First-principles data

Task: estimate the HSE06 hybrid DFT result for Ba$_{2}$MnZn$_{2}$As$_{2}$O$_{2}$ [I4/mmm] (-1% biaxial strain parallel to (001)).
Answer: density of states within about 0.2 eV of the Fermi energy 0.032 states/eV per atom, DOS spin polarization near E$_{F}$ 52.52 %, maximum spin magnetic moment on a single atom 4.282 μ_B, strain energy 2.127 meV per atom and mean in-plane stress σ$_{∥}$ (positive = tensile) -1.770 GPa